Computed values

With r²SCAN, we obtain for Hf3SrBaS8 [Cm] a hole effective mass mh* harmonically averaged over directions of 1.683 m0, a maximum phonon frequency at Γ (simulation cell) of 357.7 cm^-1 and a formation energy referenced to the C2/m phases of Sr2Hf3S8 and Ba2Hf3S8 of 4.046 meV/atom.
Calculations on Mg3BeO4 [I-42m] with r²SCAN+D3(BJ) (remark: doubtful) yield a hole effective mass mh* harmonically averaged over directions of 1.163 m0.
Calculations on Sn2HfSiO8 [Cmmm] with WC yield a hole effective mass mh* harmonically averaged over directions of 1.846 m0.
With WC, we obtain for CdSiPSb [I212121] a hole effective mass mh* harmonically averaged over directions of 0.168 m0.